First-principles data

3R-WS₂ [R3m], 2D sheet, 3 ML by TASK (remark: doubtful) -> electron affinity 3.9 eV
monoclinic CuVO₃ [Cm], (010) surface, 6.3-Å-thick slab by r2SCAN -> electron affinity 4.6 eV
trigonal TiMo₂SiC₄ [P3m1], (112̄0) surface, 8.3-Å-thick slab by r2SCAN -> electron affinity 4.1 eV
monoclinic Pt₂Se₃Te [C2/m], 2D sheet, 1 monolayer by HSE06 (remark: doubtful: this k-mesh is coarse for a metal) -> electron affinity 4.1 eV
CoTeI, neutral I vacancy in a sheet, 36-atom cell by r2SCAN (remark: doubtful) -> electron affinity 4.3 eV
Sc2Te3 [R-3c], (0001) surface, 9.9 Å film by optPBE-vdW -> electron affinity 4.8 eV
cubic Ba₂AuSb [Fm3̄m], (110) surface, 11.5-Å-thick slab by PBEsol+D3 -> electron affinity 2.7 eV
MgZn2WN4 [I-42m], (100) surface, 4.7 Å film by HSE06 -> electron affinity 4.9 eV
B-Ta2O5 [C2/c], (001) surface, 5.4 Å film by SG4 -> electron affinity 4.7 eV; vs experiment: Ta2O5 (phase not stated): electron affinity = 3.3 eV
orthorhombic CdZnS₂ [Pna2₁], (010) surface, 11.9-Å-thick slab by PBEsol -> electron affinity 4.1 eV
tetragonal RbK₂NbO₄ [I4̄2m], (100) surface, 5.9-Å-thick slab by HISS -> electron affinity 0.9 eV
InGaSSe [Pmn21], (100) surface, 7.7 Å film by HSE06+D3(BJ) -> electron affinity 4.3 eV